## La₂RhSn₄ in Amm2
PET-MAD-S 1.6 (machine-learned potential) results
V/N: 27.0 Å³/atom

## zirconium triselenide in P2₁/m, point defect Sn(Se) (site 2 of 3), 1/24 substitution
HSE06+D3(BJ) results
remark: doubtful: it includes the strain energy of another functional's geometry
ΔE_sub: 0.98 eV

## osmium(IV) bromide in Cmmm, point defect Fe(Os), 1/6 substitution
mBEEF results
remark: doubtful: it includes the strain energy of another functional's geometry
ΔE_sub: -1.82 eV

## Au₂Ho in I4/mmm, (001) slab, thickness t = 4.5 Å
WC results
remark: doubtful
electronic density of states near the Fermi level (within about 0.2 eV): 6.469 states/eV per atom

## copper iron tin sulphide in P4̄2m, neutral point defect V(Fe), 32-atom supercell
DFT-PBEsol results
mean outward NN displacement Δr around the defect: -0.041 Å
maximum change in position of a host atom: 0.145 Å

## uranium trialuminide in Pm3̄m
DFT (LDA) results
electronic density of states near the Fermi level (within about 0.4 eV): 1.495 states/eV per atom
maximum local spin moment: 1.748 Bohr magnetons

## Ir₃Ti₄ in P6₃/m, neutral point defect Cᵢ, titanium-rich, 28 atoms/cell
DFT-r2SCAN results
ΔEf: -1.26 eV

## ClH₂NdO₂ in P2₁/m, neutral point defect V(O) (site 1 of 2), 24-atom supercell
SCAN+rVV10 results
cell spin magnetic moment: 12 Bohr magnetons
maximum local spin moment: 2.636 Bohr magnetons

## C₃Nb₂V₂ in C2/m, (001) slab, thickness t = 14.9 Å
DFT-r2SCAN results
electronic density of states near the Fermi level (within about 0.2 eV): 0.505 states/eV per atom

## PbSnSe2 in P21/m
DFT-HSE06 results
calculated band gap: 0.92 eV

## CoMo₂Ni in I4/mmm, (100) slab, thickness t = 3.7 Å
DFT-r2SCAN results
remark: doubtful
electronic density of states near the Fermi level (within about 0.2 eV): 1.044 states/eV per atom

## In5S7 in C2/m
PET-MAD-S 1.6 (machine-learned potential) results
formation energy per atom: -0.70 eV per atom